Compound; Symmetry; Theory; Formation enthalpy [eV atom⁻¹]
Ba2ScPt4Sn3; P-4m2; r2SCAN; -0.92
C13H14N4O3S; P-1, triclinic; r2SCAN+rVV10; -0.22